DFT results

Calculations on orthorhombic Li2CdSnS4 (lithium cadmium tin sulfide) in Pmn21 with GGA-PBE yield a mean electron mass of 0.27 electron masses.